First-principles data

crystal; symmetry; case; functional; result
PdNi; Pmmn; spins ferromagnetic; DFT-LDA; "density of states within about 0.4 eV of the Fermi level 1.520 states/eV per atom; spin polarisation near the Fermi level -50.98 %; largest spin moment on one atom 0.742 μB"
tetragonal lead titanium oxide; P4mm; -; B3LYP; computed band gap 3.24 eV